Computed values

rev-vdW-DF2 run on transfer of one oxygen atom from adsorbed MoOCl₄ to the Mo/N-terminated β-Mo₂N(001) surface to leave adsorbed MoCl₄ (remark: this method missed its lab check; it probably has a faster way to split) finished: activation barrier from the adsorbed reactant = 1.47 eV, energy of the transition state relative to the gas-phase reactant = -4.83 eV
RPBE//rev-vdW-DF2 run on reaction Al(CH3CH(CH2)CH3)Cl* → Al(CH3CH(CH2)CH3)* + Cl* on Al-terminated θ-CuAl2(001) finished: activation barrier from the adsorbed reactant = 0.38 eV